Q: What does GW (G0W0@r²SCAN) give for GaAlPAs [Pmm2]?
A: The E_onset (α = 10 μm⁻¹) is 3.329 eV, the spectral reflectance at 589 nm is 27.24 %, the index of refraction n for 589 nm light is 3.183, the extinction coefficient k at 589 nm is 0.001, the index of refraction n for 193 nm light is 2.093 and the extinction coefficient k at 193 nm is 2.950.

Task: estimate the mBEEF result for trigonal LiRbGeF₆ [P312].
Answer: E_onset (α = 10 μm⁻¹) 7.959 eV, spectral reflectance at 589 nm 2.413 %, index of refraction n for 589 nm light 1.368, extinction coefficient k at 589 nm 0.000, index of refraction n for 193 nm light 1.460 and extinction coefficient k at 193 nm 0.000

Task: estimate the DFT-PBEsol result for rhombohedral Ti₂BiKO₆ [R3].
Answer: E_onset (α = 10 μm⁻¹) 3.042 eV, spectral reflectance at 589 nm 22.58 %, index of refraction n for 589 nm light 2.811, extinction coefficient k at 589 nm 0.000, index of refraction n for 193 nm light 1.810 and extinction coefficient k at 193 nm 1.633

Q: What does r²SCAN+D3(BJ) give for tetragonal CO₂ [P4₂/mnm]?
A: The E_onset (α = 10 μm⁻¹) is 8.475 eV, the spectral reflectance at 589 nm is 4.696 %, the index of refraction n for 589 nm light is 1.553, the extinction coefficient k at 589 nm is 0.000, the index of refraction n for 193 nm light is 1.779 and the extinction coefficient k at 193 nm is 0.000.
Experiment gives CO2 (solid, Pa-3) a refractive index of 1.41 (at 589 nm).

Q: What does DFT-r2SCAN give for orthorhombic In₂CuNaSe₄ [Fmm2]?
A: The E_onset (α = 10 μm⁻¹) is 1.732 eV, the spectral reflectance at 589 nm is 23.24 %, the index of refraction n for 589 nm light is 2.625, the extinction coefficient k at 589 nm is 0.733, the index of refraction n for 193 nm light is 2.280 and the extinction coefficient k at 193 nm is 1.626.

Q: What does DFT-HSE06 give for orthorhombic InPS₃ [Immm]?
A: The E_onset (α = 10 μm⁻¹) is 3.583 eV, the spectral reflectance at 589 nm is 18.90 %, the index of refraction n for 589 nm light is 2.538, the extinction coefficient k at 589 nm is 0.000, the index of refraction n for 193 nm light is 1.958 and the extinction coefficient k at 193 nm is 1.537.

Q: What does DFT-r2SCAN give for Cd5HgSSe5 [P3m1]?
A: The E_onset (α = 10 μm⁻¹) is 2.516 eV, the spectral reflectance at 589 nm is 21.56 %, the index of refraction n for 589 nm light is 2.680, the extinction coefficient k at 589 nm is 0.353, the index of refraction n for 193 nm light is 2.538 and the extinction coefficient k at 193 nm is 1.610.

Q: What does DFT-PBEsol give for rhombohedral Ag₃K₃SbAs [R3m] (P = 1.5 GPa)?
A: The E_onset (α = 10 μm⁻¹) is 1.572 eV, the spectral reflectance at 589 nm is 47.13 %, the index of refraction n for 589 nm light is 4.364, the extinction coefficient k at 589 nm is 2.061, the index of refraction n for 193 nm light is 1.175 and the extinction coefficient k at 193 nm is 1.218.